Calculated properties

monoclinic ZrO2 (P21/c, monoclinic), N–N complex (NO–NO), charge -1, spin 1/2, on the O site with 4 Zr at a mean 2.21 Å and the O site with 4 Zr at a mean 2.21 Å, about Ci symmetry, nucleus: Zr with 6 O at 2.07 to 2.27 Å and 1 N at 2.27 Å, 2.27 Å from the atom with the most spin, mean of 2 alike by r²SCAN on HSE06 geometries (remark: this charge is never the stable one) => quadrupole coupling eQVzz/h of ⁹¹Zr -20.0 MHz, net spin on the atom (in its Voronoi cell) 0.008 electrons
ordered Hf0.5Zr0.5O2 (Pc, monoclinic), vacancy–W complex (VO–WHf), polar orthorhombic phase, Hf and Zr in alternate (001) planes, charge +3, spin 1/2, on the O site with 2 Hf and 2 Zr at a mean 2.19 Å, about C1 symmetry, nucleus: Zr with 7 O at 2.03 to 2.32 Å, 3.4 Å from the atom with the most spin by DD-PBE0 on HSE06 geometries (remark: not checked against measurements; the sign means little, as η is near 1) => quadrupole coupling eQVzz/h of ⁹¹Zr 28.2 MHz